Calculated properties

Within r²SCAN, Li substituting for Ag in PtAg2Cu3 [Pmmm] (1 in 12) is found to have a density of states within about 0.4 eV of the Fermi level of 0.326 states/eV per atom. InGaPSb [Cm] was studied in r²SCAN, where its lattice constant a equals 14.07 Å, its lattice constant b equals 4.250 Å and its lattice constant c equals 12.06 Å. Ag2CuAl4 [Imm2] was studied in EAM (force field), where its volume equals 16 Å³/atom. Titanium at the indium position (TiIn) (next to 3 As and 1 P) in In₄Ga₃P₃As₄ [Cm] (1 out of 12) was studied in r²SCAN (remark: doubtful: the moment doesn't fit the electron count, so bands are partly filled on this k-mesh), where its net spin moment of the cell equals 0.778 μB and its largest spin moment on one atom equals 0.617 μB. Within HSE06, the (010) surface of La2In [Pnma] (11.1 Å film) (remark: doubtful: it includes the strain energy of another functional's geometry) is found to have a surface energy of 0.8 J/m2. Ti₂Ir₃Sn₂ [R3m] was studied in r2SCAN+SOC (remark: doubtful: it includes the strain energy of another functional's geometry), where its energy of formation equals -0.6 eV/atom. When undoped BaAg2GeS4 (tetragonal, I-42m) is measured, the band gap is 2.12 eV. The neutral sulfur vacancy (VS) in BaAg₂GeS₄ [I222] (32-atom simulation cell) was studied in r²SCAN, where its computed widest gap near the Fermi level equals 1.409 eV and its computed gap between filled and empty levels equals 1.409 eV. Within r2SCAN+D3(BJ), Bi substituting for Sn (site 2 of 2) in Zr2Sn3S10 [P-3m1] (1 in 9) (remark: doubtful) is found to have a net spin moment of the cell of 0.125 μB and a largest spin moment on one atom of 0.014 μB.